DFT results

CrNi3 (I4/mmm) was studied in r2SCAN, where its electronic density of states at the Fermi level N(EF) equals 1.00 per eV per atom.
Within GW (G0W0@r2SCAN), Sc2TeSe2 (Immm) is found to have a calculated Eg (direct) of 2.40 eV, a quasiparticle weight at the valence band maximum of 0.77, a spectral weight of the quasiparticle peak at the CBM of 0.73, a bandgap calculated with spin–orbit coupling (SOC) of 1.62 eV and a calculated direct band gap with SOC of 2.33 eV.
Within r2SCAN+U, Ag₃FePd₃O₈ (C2/m) is found to have an electron occupation of the 4d subshell per silver atom of 9.7, an occupied Ag 4d band center relative to the Fermi level of -4.12 eV, an electron occupation of the 3d subshell per iron atom of 5.7, an occupied Fe 3d band center relative to the Fermi level of -7.21 eV, an electron occupation of the 4d subshell per palladium atom of 8.1 and an occupied Pd 4d band center relative to the Fermi level of -4.41 eV.
Within r2SCAN, Rb3AgF6 (P21/c) is found to have an electron occupation of the 4p subshell per rubidium atom of 6.0, a DOS-weighted average of E − E_VBM over occupied Rb 4p states of -8.06 eV, an electron occupation of the 4d subshell per silver atom of 8.9, a DOS-weighted average of E − E_VBM over occupied Ag 4d states of -3.42 eV, an electron occupation of the 2p subshell per fluorine atom of 5.7 and a DOS-weighted average of E − E_VBM over occupied F 2p states of -2.06 eV.